DFT (LDA) predicts that yttrium-doped Hf₀.₂₅Zr₀.₇₅O₂, antipolar orthorhombic phase (Pbca), 12.5% of cation sites doped, 3.12% of oxygen sites vacant as compensation (zero external stress, random alloy modelled by one Zr₂₁Hf₇Y₄O₆₂ SQS) (remark: not checked against measurements; a more distorted form of the stress-free polar phase is lower) has a relative energy with respect to the ferroelectric Pca2_1 phase of -20.4 meV per formula unit.
PBEsol + Kubo-Greenwood predicts that randomly distributed substitutional Ta on Ti sites in TiN (Fm3̄m) (12.0 defects per 100 lattice sites, i.e. 24% of the Ti sublattice, static lattice, directionally averaged) (remark: spin-orbit coupling, which is left out, could raise it) has a residual (zero-temperature) resistivity of 3.5 μΩ·cm and a specific residual resistivity of the defects ρ0/c of 0.29 μΩ cm per % of sites.
DD-PBE0 on HSE06 geometries gives Si on N's site next to Si on N's site in β-Si3N4 (P63/m) (charge -1, spin 1/2, on the N site with 3 Si at a mean 1.73 Å and the N site with 3 Si at a mean 1.73 Å, about C1 symmetry, nucleus: Si with 3 N at 1.73 Å and 1 Si at 2.19 Å, 3.81 Å from the atom with the most spin) (remark: this charge is never the stable one) an atomic spin population (Voronoi partitioning) of 0.013 electrons.
DFT-r2SCAN predicts that a Zn atom (bonded to 4 O; 3.62 Å from the defect) at interstitial H (charge +1; as a hydroxyl; nearest metals Zn at 2.3 Å, Zn at 2.4 Å, Ga at 2.8 Å, Zn at 3.1 Å and Ga at 3.2 Å) in amorphous In-Ga-Zn-O (In:Ga:Zn = 1:1:2) (remark: such values missed their lab check; a learned potential made the glass) has a ⁶⁷Zn NQCC (C_Q) of -15.6 MHz and an asymmetry parameter η of the electric field gradient tensor of 0.77.
HSE06 ΔSCF on r2SCAN geometries predicts that an O atom (neighbours Ga at 1.91 Å (which has 4 O), Zn at 2.00 Å (4 O), Zn at 2.00 Å (4 O), Zn at 2.04 Å (4 O)) in non-crystalline Ga-Zn oxide of metal composition Ga:Zn = 1:2 (quenched, defect-free, sample ID 5) (remark: not checked against measurements; a learned potential made the glass) has a ΔBE(O 1s) relative to the O mean in the defect-free film of 0.35 eV.
HISS gives (V_N + H) near the interface of GaN(0001) with overlying Al₂SiO₅ (0.8 Å from the Al₂SiO₅/N-face GaN(0001̄) interface (interface 2), on the GaN side) (remark: one site in one model; a metastable level in HSE06; the passivant doesn't stay bonded at the defect; includes a wider rearrangement of the stack; its depth differs with its charge; the same calculation in HSE06 missed its lab check) an Et − Ev (+2/+1), GaN of 3.37 eV.
r2SCAN+rVV10 gives (Ca, Ti)-codoped Al₀.₆₇Sc₀.₃₃N in the rocksalt structure (4.17% and 4.17% of cation sites, respectively) (zero external stress, random alloy modelled by one Al₂₈Sc₁₆Ti₂Ca₂N₄₈ SQS) an average QTAIM atomic charge of Al of 2.52 e, an average QTAIM atomic charge of Sc of 1.89 e, an average QTAIM atomic charge of Ca of 1.36 e, an average QTAIM atomic charge of Ti of 2.10 e and an average QTAIM atomic charge of N of -2.24 e.
r2SCAN molecular dynamics predicts that the recoil ejection of Mo from the surface of single-layer MoS₂ in which S has been replaced by Cl at a density of 2.9 per square nanometre (kick along the outward normal to the Mo atom, which has 4 Mo-S and 2 Mo-Cl bonds to the surface and lies 1.90 Å below the highest atom, 1.40 nm² cell at 0 K, one trajectory after a recoil of 12.14 eV, the departing fragment being the kicked atoms with any ligands that hung on them, less any that have broken away) has a KE_⊥ of the departing fragment at 10.57 fs of 9.66 eV, a KE_⊥ of the departing fragment at 24.7 fs of 4.61 eV, a KE_⊥ of the departing fragment at 45.03 fs of 2.46 eV, a KE_⊥ of the departing fragment at 69.27 fs of 2.15 eV, a KE_⊥ of the departing fragment at 94.61 fs of 2.17 eV and a KE_⊥ of the departing fragment at 115.48 fs of 2.20 eV.
optB88-vdW//rev-vdW-DF2 gives the reaction 5 MoO2Cl2(g) + 11/2 SiH3CH3(g) → Mo5Si3(s) + 5/2 SiCl4(g) + 11/2 CO(g) + 33/2 H2(g) + 9/4 O2(g) (remark: this method missed its lab check, putting depositions too far uphill) an E_elec(products) − E_elec(reactants) of 16.94 eV, a reaction Gibbs energy at 200 °C with all gaseous species at partial pressures of 1 bar of 6.25 eV, a reaction Gibbs energy at 300 °C with all gaseous species at partial pressures of 1 bar of 4.44 eV and a reaction Gibbs energy at 400 °C with all gaseous species at partial pressures of 1 bar of 2.59 eV.
DFT-HSE06 predicts that the Cl_C-N_C complex in 4H-SiC (4H polytype, charge +1, spin 1/2, on the hexagonal site of C and the hexagonal site of C, about C1 symmetry, nucleus: C with 4 Si at 1.87 to 1.89 Å, 4.36 Å from the atom with the most spin) has a smallest-magnitude principal value of the ¹³C hyperfine tensor of 19.6 MHz, an intermediate-magnitude principal value of the ¹³C hyperfine tensor of 19.7 MHz, a principal ¹³C hyperfine coupling constant of largest magnitude of 23.4 MHz and a core spin-polarisation contribution to the ¹³C Fermi contact term of -0.75 MHz.
harmonic transition-state theory on r2SCAN+rVV10//rev-vdW-DF2 predicts that the reaction Ru(PhEt)(chd)* → Ru(cyclo[C(CH2CH2)CHCHCHCHCH])(chd)* + H* on Ru(10-15) precovered with 5.9 NH per nm² (1.69 nm² cell, PhEt: ethylbenzene, chd: 1,3-cyclohexadiene) (remark: the same calculation in rev-vdW-DF2 missed its lab check on clean surfaces' barriers; a bond is so stretched that an adsorbate may be little more than its pieces; the layer rearranges into a higher form than its reference, and a lower one may exist; an adsorbate's ring lies on the surface, and has nearly left its metal; it may split as it lands; the search may have missed a lower arrangement of the layer; may be too fast, as any rise to the separated fragments isn't counted) has a log10 of the forward rate constant in s⁻¹ at 200 °C of 4.0, a log10 of the forward rate constant in s⁻¹ at 300 °C of 5.4 and a log10 of the forward rate constant in s⁻¹ at 400 °C of 6.5.
DFT-r2SCAN predicts that the N_S-N_S complex in tungstenite (WS₂) (P6₃/mmc) (2H polytype, at the measured lattice, charge 0, Cs symmetry, local vibrational mode: the 6th highest of 8, shared by the defect's N and N) has a mode frequency (harmonic) of 568 cm-1 and a harmonic vibrational wavenumber after double ¹⁴N → ¹⁵N substitution of the defect's two N atoms of 550 cm-1.
LAK on r2SCAN geometries gives an In atom (bonded to 6 O; 3.83 Å from the defect) at interstitial H (charge -1; as H on metal; nearest metals In at 1.9 Å, In at 2.0 Å, Zn at 2.7 Å, In at 3.2 Å and In at 3.4 Å) in amorphous In-Zn oxide (In:Zn = 5:1) (remark: such values missed their lab check, which had only other elements; a learned potential made the glass; usually not the lowest form at this charge; the sign means little, as η is near 1) a nuclear quadrupole interaction constant C_Q(¹¹⁵In) of -74 MHz.
DFT-r2SCAN gives MgZnO₂ in space group Pmc2₁ with 1.56% H substitution on the O sublattice, 6.6×10²⁰ cm⁻³ (ordered alloy, periodic array of neutral dopants, site beside 2 Mg and 2 Zn, at the undoped r2SCAN lattice, site symmetry m, no spin-orbit coupling) (remark: not checked against measurements; another form is close in energy, and other methods may prefer it) a free-electron density normalized to the dopant density (n/N_dop) of 1.
LAK on r2SCAN geometries predicts that an O atom (bonded to 2 Ga and 2 Zn; to 3 Ga without the defect; 2.52 Å from the defect) at an O vacancy (charge +2; the missing O was bonded to 2 Ga and 1 Zn; nearest metals Zn at 2.2 Å, Ga at 2.4 Å, Ga at 2.9 Å, Zn at 3.3 Å and Ga at 3.3 Å) in amorphous Ga-Zn oxide (Ga:Zn = 5:1) (remark: such values missed their lab check; a learned potential made the glass; includes a lasting rearrangement of the glass) has a ¹⁷O quadrupolar coupling constant C_Q of 4.25 MHz.
DFT-r2SCAN gives Oᵢ in CoSi₂ (Fm3̄m) (a further low-energy site, O surrounded by 2 Si and 2 Co, offset 1.33 Å from the closest undisplaced Si position) (remark: rough, from a coarse k-mesh) a trace of the relaxation volume tensor of 10.0 Å³.